1. SnMo3S8 (P-6m2), neutral Sn-on-S antisite (site 3 of 4), 36-atom cell: PBE+D3(BJ) density of states N(E) averaged over approximately E_F ± 0.4 eV 0.250 states/eV per atom
2. Ti3NbO8 (P2/m, #10), neutral O vacancy (site 3 of 4), 24 atoms per supercell: PBEsol (remark: doubtful) density of states N(E) averaged over approximately E_F ± 0.4 eV 0.264 states/eV per atom
3. ordered Sn0.5Ge0.5 (I-4m2, #119), substitutional As on the Ge site, +1.5% equibiaxial strain parallel to (001), As doping level 12.5%: PBE density of states N(E) averaged over approximately E_F ± 0.4 eV 0.171 states/eV per atom
4. Ti8Si7Ge (P2/m), As substituting for Si (site 5 of 5), 1 in 14: PBEsol density of states N(E) averaged over approximately E_F ± 0.4 eV 0.590 states/eV per atom
5. GaCuGe2O6 (R3, #146), neutral Cu vacancy, 40 atoms per supercell: PBE+D3 density of states N(E) averaged over approximately E_F ± 0.4 eV 0.185 states/eV per atom
6. simple cubic germanium, neutral N interstitial, 32 atoms per supercell: GFN1-xTB (tight binding) density of states N(E) averaged over approximately E_F ± 0.4 eV 0.497 states/eV per atom
7. AlRhRu (I4mm, #107): SCAN density of states N(E) averaged over approximately E_F ± 0.4 eV 1.175 states/eV per atom
8. Al4NiPtCo2 (Amm2, #38): PBE density of states N(E) averaged over approximately E_F ± 0.4 eV 0.489 states/eV per atom, spin polarisation near the Fermi level -9.13 %, largest on-site spin moment 0.806 μB